DFT results

CrCo2Ga intermetallic (P4/mmm), neutral H in an interstitial position (H_{i}), 32 atoms/cell
functional: DFT-HSE06
D(E) averaged from about 0.4 eV below to about 0.4 eV above EF: 0.431 states/eV per atom

MgPt8 (I4/mmm), Ni substituting for Pt (next to 1 Mg and 11 Pt), 1 in 24
functional: DFT-PBEsol
D(E) averaged from about 0.4 eV below to about 0.4 eV above EF: 1.066 states/eV per atom

In5Ga2PSb6 (Cm), neutral antisite Ga on the In sublattice (Ga_{In}) (site 1 of 5), 42-site supercell, all Δμ = 0 relative to the elemental phases
functional: DFT-PBEsol
defect formation enthalpy ΔHf: -0.14 eV

MgLa2 intermetallic (P4/mmm), (110) facet, slab thickness = 5.3 Å
functional: DFT-PBEsol
computed E_gap: 0.00 eV